Simulation summary

In3Al3P2As4 (C222) by r²SCAN+D3(BJ)-ATM -> mean electronic relative permittivity 9.256, long-wavelength refractive index (mean over directions) 3.042
Hf2InN (P63/mmc), W_Hf defect, 1 out of 16 by vdW-DF2 -> density of states within about 0.4 eV of the Fermi level 0.377 states/eV per atom
MgB2S4 (I4/m) by r²SCAN+D3(BJ)-ATM -> volume 17.1 Å³ per atom
L21 ScAg2In, Zn_Ag defect, 1 out of 16 by SevenNet-0 (machine-learned potential) -> substitution energy 0.06 eV
Hg3Zn5SSe7 (Pm), S_i× defect, 32-atom supercell, referenced to the pure elements by r²SCAN+rVV10 -> defect formation energy 1.42 eV
HfGe (Cmcm), (110)-oriented surface, t_film = 10.4 Å by LDA -> density of states within about 0.2 eV of the Fermi level 0.578 states/eV per atom
InGa3N2Sb2 (Cm), (010)-oriented surface, t_film = 5.7 Å by r²SCAN+SOC (remark: doubtful: it includes the strain energy of another functional's geometry) -> surface energy 0.46 J/m²
Mn3B4 (Immm), (100)-oriented surface, t_film = 4.4 Å by HSE -> density of states within about 0.2 eV of the Fermi level 0.194 states/eV per atom, spin polarisation near the Fermi level 20.02 %, largest spin moment on one atom 3.614 μB
Mo3IrPt2 (P2/m) by GGA-PBEsol -> volume 14.7 Å³ per atom
NbW4Mo (Cmm2) by r²SCAN -> lattice constant a 3.179 Å, lattice constant b 4.503 Å, lattice constant c 13.54 Å, density 15.84 g/cm³, mean distance to the nearest neighbour 2.732 Å, shortest distance between two atoms 2.719 Å
Mn4NiAuN2 (P-6m2), (11-20)-oriented surface, t_film = 5.6 Å by PBEsol+DMFT -> calculated band gap 0.00 eV
B2 CoSi, Nb_Co defect, Nb doping level: 25% by HSE03 (remark: doubtful) -> net spin moment of the cell 1.872 μB, largest spin moment on one atom 0.988 μB
RhCo (I41/amd), (110)-oriented surface, t_film = 6.4 Å by PBEsol+DMFT -> largest lasting moment of a d shell in the paramagnet 1.467 μB, largest instantaneous moment of a d shell 1.879 μB, mass enhancement of the quasiparticles 3.019
WTiSn2S8 (C2/m), V_Sn× defect, 24-atom supercell by HSE12s -> density of states within about 0.4 eV of the Fermi level 0.243 states/eV per atom
MgZnO2 (Pmc21), (010)-oriented surface, t_film = 16.8 Å by GGA-PBEsol -> ionization potential 5.19 eV
Hf4CuZn (P4/mmm) by MACE-MPA-0 (machine-learned potential) -> elastic constant C44 86.76 GPa, Poisson's ratio (Hill average) 0.296, longitudinal speed of sound in a polycrystal 3.966 km/s, transverse speed of sound in a polycrystal 2.136 km/s, elastic Debye temperature 264.8 K